First-principles data

the study of a defect (r2SCAN, against HSE06's band edges) gives the Cu(Cd) defect in Cd2SnSiP4 in No. 82 a formation energy of the defect with the Fermi level at mid-gap, under growth conditions that favour it of 0.32 eV and a formation energy of the defect on its preferred site (Fermi level at midgap, most favourable chemical potentials) of 0.32 eV.
the study of a defect (r2SCAN, against HSE06's band edges, with one trapped carrier's self-interaction removed) predicts that the In(Ti) defect in TiSi2O6 in No. 15 has a formation energy of the defect with the Fermi level at mid-gap, under growth conditions that favour it of 1.11 eV and a formation energy of the defect on its preferred site (Fermi level at midgap, most favourable chemical potentials) of 1.11 eV.